Simulation summary

r2SCAN+rVV10//rev-vdW-DF2 gives the reaction Al(CH3)3* → Al(CH3)2* + CH3* on Al-terminated RuAl(100) precovered with 1.9 chd per nm² (1.61 nm² cell, chd: 1,3-cyclohexadiene) (remark: the same calculation in rev-vdW-DF2 missed its lab check on clean surfaces' barriers) a barrier height from the adsorbed reactant to the transition state of 1.04 eV and a TS energy vs. gas-phase reactant of -0.74 eV.

HSE06 predicts that indium-site gallium paired with an oxygen vacancy in bixbyite diindium trioxide (most favourable atomic arrangement for each defect charge) (remark: not checked against measurements) has a defect relaxation volume in charge state +2 at E<sub>F</sub> = E<sub>VBM</sub> of -4.7 Å3, a relaxation volume at charge +2, Fermi level at the bottom of the conduction band of 7.1 Å3, a minimum dE_f/dε over defect orientations for biaxial tensile strain in the (001) plane, q = +2, E<sub>F</sub> at the VBM of 49 meV/%, a largest (most positive) strain derivative of the formation energy among defect orientations, (001) biaxial tension, charge state +2, Fermi level at the valence band maximum of 53 meV/%, a lowest slope of formation energy vs. tensile strain among defect orientations, uniaxial stress along [110], charge +2, Fermi level at the valence band maximum of -7 meV/% and a strain coefficient of the formation energy (tension positive) for uniaxial loading along [110] with free lateral relaxation, most positive over orientations, charge +2, Fermi level at E<sub>V</sub> of 44 meV/%.

ωB97X-D3(BJ) predicts that the transition state of the oxygen-transfer reaction CuI + N<sub>2</sub>O → CuOI + N<sub>2</sub> in the gas phase (triplet PES, step 2/2) has a scissile N–O bond distance of 1.55 angstrom, a nitrogen-oxygen bond order from Mayer analysis for the bond that the reaction breaks of 0.72, a separation of the copper and oxygen atoms between which the reaction forms a bond of 1.84 angstrom and a Mayer bond order (MBO) of the Cu–O bond created during the reaction of 0.78.

rev-vdW-DF2 gives the decomposition of surface-bound MoO<sub>2</sub>F<sub>2</sub> to surface-bound MoOF<sub>2</sub> and O on Mo(110) with 14.3 coadsorbed Zn atoms per nm² (in-plane cell area 1.12 nm²) (remark: this method missed its lab check on clean surfaces' barriers; the barrier may be too high, as the path starts above the reactants' lowest state) a barrier height from the adsorbed reactant to the transition state of 1.49 eV and a TS energy vs. gas-phase reactant of 0.37 eV.

ωB97M-V//ωB97X-D3(BJ) gives the protonolysis reaction IrF<sub>6</sub>(g) + CH<sub>3</sub>SH(g) → Ir(CH<sub>3</sub>S)F<sub>5</sub>(g) + HF(g) (remark: this method missed its lab check on activation energies; strong spin-orbit coupling is left out) an enthalpic barrier at 298 K from infinitely separated reactants along the doublet reaction path of 41.7 kJ mol⁻¹.

one-shot HSE06 on r2SCAN+rVV10 orbitals and geometries predicts that a Pca2_1 HfO<sub>2</sub> (001) slab in vacuum (8 cation layers) (polar along c, 1×2 lateral cell, O²⁻ excess on the positive face and equal deficit on the negative face, each 1 per 52 Å²) (remark: not checked against measurements; the k-mesh can miss a band edge) has an electron affinity E<sub>vac</sub> − E<sub>C</sub> (bulk E<sub>C</sub>, surface with negative bound polarization charge) of 2.49 eV.

HISS predicts that N on Si's site with added H near the interface of Si4O5N2 on Si(001) (7.3 Å into the Si from interface 1) (remark: one site in one model; not checked against measurements) has a binding energy of H relative to a free H atom (positive if bound), charge state +1 before and after binding of 2.59 eV.

ωB97M-V/SMD//B3LYP-D4 with no outer waters predicts that the aqueous conversion of [Sn(H3SiO4)(OH)(H2O)2] (seesaw, singlet, ligand bound by 1 O, protonated at O ×3) to [Sn(H4SiO4)(OH)2(H2O)] (seesaw, singlet, ligand bound by 1 OH, protonated at O ×3 and coordinated O) (balanced by liquid water; ligand, in any protonation state: silicate) (remark: not checked against measurements) has a ΔG⦵ at 25 °C of 19.3 kJ mol⁻¹.